Simulation summary

## PtHgF₆ in #148, uniaxial [0001] strain of -0.8%
HSE results
theoretical smallest direct gap: 3.678 eV
energy relative to the unstrained cell: 0.044 meV/atom
uniaxial stress, positive in tension: -0.175 GPa

## W2MoGa2 in P4/mbm
PET-OMAD-S (machine-learned potential) results
shear modulus (Hill average): 102.2 GPa
Young's modulus (Hill average): 266.6 GPa
elastic constant C11: 328.1 GPa
elastic constant C12: 192.8 GPa
elastic constant C13: 175.3 GPa
elastic constant C33: 309.6 GPa

## CdZrO3 in Pnma, at 10 GPa
vdW-DF2 results
volume: 12.9 Å³ per atom

## KAsHf₂O₆ in #38, P = 6 GPa
GGA-PBEsol results
volume: 13.2 Å³ per atom

## NiCo2Ge2 in P4/mbm
SG4 results
density of states within about 0.2 eV of the Fermi level: 0.708 states/eV per atom

## TiC in #194, P = 6 GPa
GGA-PBEsol results
density of states within about 0.2 eV of the Fermi level: 0.254 states/eV per atom
mean Fermi velocity: 4.401 10⁵ m/s

## PbCaSn₂O₆ in #123
r²SCAN results
mean electron effective mass: 0.27 electron masses

## Zn₂Pb₂GeO₈ in #12, lattice parameters set to Zn₂Sn₂GeO₈ values
DFT-LDA results
remark: doubtful
hole mass (harmonic mean over directions): 2.532 m_e